| crystal | system | functional | remark | result |
|---|---|---|---|---|
| V_O in amorphous In-Ga-Zn-O (In:Ga:Zn = 3:2:1 at. ratio) | 174-atom sample no. 1 | HISS + transition-state theory with r2SCAN prefactors | a learned potential made the glass; not checked against measurements | activation energy of diffusion for the defect in the +2 charge state, 100–400 °C 1.63 eV; Arrhenius pre-exponential of the diffusivity as log10(D<sub>0</sub> in cm²/s), q = +2, T = 100–400 °C -0.6 |
| interstitial H in amorphous Sn-Zn-O with an Sn/Zn atomic ratio of 1/1 | 155-atom sample no. 2 | HSE06 + transition-state theory with r2SCAN prefactors | a learned potential made the glass; the activation energy is too high, to judge by measurements on In-Ga-Zn oxides | activation energy of diffusion for the defect in the +1 charge state, 100–400 °C 1.11 eV; Arrhenius pre-exponential of the diffusivity as log10(D<sub>0</sub> in cm²/s), q = +1, T = 100–400 °C -2.2 |
| interstitial H in amorphous In-Ga-Mg oxide (In:Ga:Mg = 1:1:1) | 154-atom sample no. 1 | HISS + transition-state theory with r2SCAN prefactors | a learned potential made the glass; the activation energy is too high, to judge by measurements on In-Ga-Zn oxides; corrected for the glass's own relaxation | activation energy of diffusion for the defect in the +1 charge state, 100–400 °C 1.63 eV; Arrhenius pre-exponential of the diffusivity as log10(D<sub>0</sub> in cm²/s), q = +1, T = 100–400 °C -0.2 |
| V_O in a-In-Zn-O (In:Zn = 1:2) | 156-atom sample no. 5 | r2SCAN + transition-state theory | a learned potential made the glass; not checked against measurements; corrected for the glass's own relaxation | activation energy of diffusion for the defect in the +2 charge state, 100–400 °C 1.25 eV; Arrhenius pre-exponential of the diffusivity as log10(D<sub>0</sub> in cm²/s), q = +2, T = 100–400 °C -0.5 |
| interstitial H in amorphous In-Mg-O with an In/Mg atomic ratio of 5/1 | 145-atom sample no. 5 | r2SCAN + transition-state theory | a learned potential made the glass; the activation energy is too high, to judge by measurements on In-Ga-Zn oxides | activation energy of diffusion for the defect in the +1 charge state, 100–400 °C 0.93 eV; Arrhenius pre-exponential of the diffusivity as log10(D<sub>0</sub> in cm²/s), q = +1, T = 100–400 °C -1.9 |